DFT results

compound  system  method  remark  result
H2O2 + SiH(GeH3)(SiH3)2 reaction yielding H2O + SiH(GeH3)(SiH3)(OSiH3) in water  undissociated molecules at 1 mol/L in pure water, no explicit solvent  ωB97M-V/C-PCM//B3LYP-D4  checked against only a few measurements  G(products) − G(reactants) at 25 °C -481.7 kJ/mol
the aqueous reaction H2O + SiH3(GeH3) → H2 + GeH2(OH)(SiH3)  undissociated molecules at 1 mol/L in pure water, no explicit solvent  LC-ωPBE-D3(BJ)/SMD//B3LYP-D4  checked against only a few measurements  G(products) − G(reactants) at 25 °C 10.1 kJ/mol
SiH(NH2)3 + H2O reaction yielding Si(OH)(NH2)3 + H2 in water  undissociated molecules at 1 mol/L in pure water, no explicit solvent  ωB97M-V/C-PCM//B3LYP-D4  checked against only a few measurements  G(products) − G(reactants) at 25 °C -95.7 kJ/mol
H2O2 + Si(OH)2(SiH3)2 reaction yielding Si(OH)2(OOH)(SiH3) + SiH4 in water  undissociated molecules at 1 mol/L in pure water, no explicit solvent  ωB97M-V/C-PCM//B3LYP-D4  checked against only a few measurements  G(products) − G(reactants) at 25 °C -109.2 kJ/mol
conversion of SiF2(OSiH3)2 and H3PO4 to SiF2(OSiH3)(OP(O)(OH)2) and SiH3(OH) in aqueous medium  undissociated molecules at 1 mol/L in pure water, no explicit solvent  LC-ωPBE-D3(BJ)/SMD//B3LYP-D4  checked against only a few measurements  G(products) − G(reactants) at 25 °C 22.6 kJ/mol
CH3C(O)OOH + GeH2(OH)(SiH3) reaction yielding CH3COOH + GeH2(OH)(OSiH3) in water  undissociated molecules at 1 mol/L in pure water, no explicit solvent  PBE0-D3(BJ)/SMD//B3LYP-D4  checked against only a few measurements  G(products) − G(reactants) at 25 °C -430.9 kJ/mol
the aqueous reaction HF + Ta(O)(OH)2(NHTa(O)(OH)2) → Ta(O)(OH)2(NH2) + Ta(O)F(OH)2  undissociated molecules at 1 mol/L in pure water, no explicit solvent  LC-ωPBE-D3(BJ)/SMD//B3LYP-D4  checked against only a few measurements; the continuum hydrates HF too weakly  G(products) − G(reactants) at 25 °C -80.4 kJ/mol
the aqueous reaction CH3C(O)OOH + [Si(OH)3(BH3)]⁻ → CH3COOH + [Si(OH)3(OBH3)]⁻  undissociated molecules at 1 mol/L in pure water, no explicit solvent  ωB97M-V/SMD//B3LYP-D4  checked against only a few measurements  G(products) − G(reactants) at 25 °C -488.2 kJ/mol; electronic reaction energy ΔE -498.7 kJ/mol